Crystal	System	Functional	Remark	Core-electron binding energy shift ΔCEBE of In 3d from the In mean in the defect-free film [eV]
a-InGaZnO (In:Ga:Zn = 10:1:1)	In atom (neighbours O at 2.15, 2.18, 2.20 and 2.33 Å; H at 1.74 Å; nearest metal Zn at 3.33 Å; 1.74 Å from the defect) at interstitial H (charge -1; as H on metal; nearest metals In at 1.7 Å, Zn at 2.2 Å, Ga at 3.0 Å, In at 3.1 Å and In at 3.5 Å)	HSE06 ΔSCF on r²SCAN geometries	not checked against measurements; a learned potential made the glass; usually not the lowest form at this charge; includes a lasting rearrangement of the glass; without the cell's charged background, about 0.2 eV higher per unit of positive charge	0.32